Calculations on the reaction Si-H + HBr → Si-Br + H2 of one molecule with one Si-H bond in a-SiCN:H with 39 at.% H (modeled as Si₃₆N₂₂C₂₈H₅₄) (at one 1.5 Å bond picked as typical, with the attacked Si bonded to 1 H, 1 N and 2 C, and the leaving H to 1 Si) with r2SCAN+rVV10 (remark: not checked against measurements; the glass is a bond-switching model) yield an energy of the molecule beside the bond before it reacts (relative to the free gas and the empty glass) of -0.50 eV.